Simulation summary

According to DFT (PBEsol), BaIn2Te4 in P4/nbm (remark: doubtful) has a CBM effective mass of 0.24 m₀.

At the DFT (PBEsol) level, K2InBr5 in C2 shows a CBM effective mass of 0.51 m₀.

At the WC level, Ag2SrTe2 in P-3m1 shows a CBM effective mass of 0.09 m₀.

At the DFT (r2SCAN) level, rock-salt CsF in Fm-3m (ε_[001] = +1.6%, uniaxial) shows a CBM effective mass of 0.42 m₀.

At the DFT (r2SCAN) level, ordered In0.6Ga0.2Al0.2As in R3m shows a CBM effective mass of 0.03 m₀.

According to HISS, AsCuNa2Se4 in I-42m has a CBM effective mass of 0.47 m₀.

At the DFT-LDA level, Bi2Li2O2SSe in P4mm shows a CBM effective mass of 0.27 m₀.

At the SCAN+rVV10 level, CaMg2Se3 in Immm (remark: doubtful) shows a CBM effective mass of 0.46 m₀.

At the DFT (PBEsol) level, AsBr3Zn3 in Pm shows a CBM effective mass of 0.17 m₀.

At the MS-B86bl level, InAl2P2Sb in Cm (remark: doubtful) shows a CBM effective mass of 0.36 m₀.

According to optB88-vdW, CdMgS3Zn in R3m has a CBM effective mass of 0.18 m₀.

At the DFT-LDA level, AsAt3 in R-3 shows a CBM effective mass of 0.36 m₀.

According to TASK, ordered AgAl0.5Ga0.5O2 in P-3m1 (superlattice, 1/1 stacking) has a CBM effective mass of 0.46 m₀.

According to DFT (r2SCAN), CuGa2AsTe2 in I-4m2 has a CBM effective mass of 0.04 m₀.

According to PBEsol+U, CuInMn2S4 in I-42m has a CBM effective mass of 0.24 m₀.

According to hybrid DFT (HSE06), CaAg2Te2 in P-3m1 has a CBM effective mass of 0.14 m₀.

At the DFT (PBEsol) level, AsBr2Cl4Cs2Na in I4/mmm shows a CBM effective mass of 0.48 m₀.

At the hybrid DFT (HSE06) level, PbSe2Te2Zn3 in R3m shows a CBM effective mass of 0.55 m₀.

According to DFT (r2SCAN), Ag2CaSe4Sn in I-4 has a CBM effective mass of 0.17 m₀.

At the hybrid DFT (HSE06) level, AgNa2RbSSe in Imm2 shows a CBM effective mass of 0.20 m₀.

According to hybrid DFT (HSE06), As4BGa2In in Cm has a CBM effective mass of 0.08 m₀.

According to r2SCAN+rVV10, CaGe3S4 in Pm (remark: doubtful: this method may have relaxed the cell to another structure than the given one) has a CBM effective mass of 0.28 m₀.

According to TASK, RbKLaYO4 in P2/m (remark: doubtful) has a CBM effective mass of 0.73 m₀.

At the PBEsol+D3 level, LiCuInAlSe4 in I-4 shows a CBM effective mass of 0.15 m₀.